We ran DFT (r2SCAN) on Sc2Pt (010) (Pnma, no. 62) and found that its ΔE_ads(CO) at the r²SCAN level is -3.009 eV.
When Zr7RuPd16Ga8 (Fm-3m) is calculated with DFT (r2SCAN), the cell volume per atom is 16.2 Å³/atom.
We ran DFT (r2SCAN) on the (100) surface of Ti3MoB4 (Pm) and found that its surface energy γ is 3.52 J/m².
Experiment gives La2S3 (phase not stated) a band gap of 3.0 eV. We ran HSE06+D3 on alpha-La2S3 and found that its calculated Eg is 1.61 eV.
When TaMo2O8 (Cm, no. 8) is calculated with r²SCAN+U, the enthalpy of formation is -2.30 eV/atom.
We ran DFT (r2SCAN) on the (21-32) surface of Zr5Sb3S (P63/mcm) and found that its E_vac − EF is 3.73 eV.
When FeSb3O7 (C2221) is calculated with hybrid DFT (HSE06), the calculated minimum direct band gap is 0.51 eV and the calculated SOC-corrected band gap is 0.43 eV.
We ran r²SCAN+rVV10 on YCuTeS (P21/c) (remark: another defect is cheaper) and found that its minimum swap energy ΔE_swap over pairs of unlike atoms is 3.07 eV.
When Ag2ZnSiTe2Se2 (C2, no. 5) is calculated with r²SCAN+rVV10, the magnetization M is 0.00 μ_B/atom.
When Cu2ZrSn (10-13) (P63/mmc, no. 194) is calculated with DFT (PBEsol), the E_vac − EF is 4.16 eV.
When the (011) surface of CoP (Pnma) is calculated with DFT (r2SCAN), the surface energy γ is 1.13 J/m².
When SrBiVO5 (Pbca) is calculated with r²SCAN+U, the enthalpy of formation is -2.48 eV/atom.
When Bi4O4Se3 (Amm2, no. 38) is calculated with hybrid DFT (HSE06), the calculated Eg is 1.23 eV.
We ran QSGW on Te2O5 (P21, no. 4) and found that its minimum direct band gap (QSGW) is 4.92 eV.
When Ba3(BO3)P (P63/mmc, no. 194) is calculated with DFT (r2SCAN), the magnetization M is 0.00 μ_B/atom.
We ran DFT (r2SCAN) on Pd18BTe24 (Cm, no. 8) (without spin polarization) and found that its enthalpy of formation is -0.28 eV/atom.